Simulation summary

HSE06 predicts that Ba₂Ag₄SnGe₃ (P4̄m2) has a density of states within about 0.4 eV of the Fermi level of 0.422 states/eV per atom. r2SCAN gives the (100) surface of TiTaW4 (Cmmm) (6.7 Å film) a surface energy of 3.2 J/m².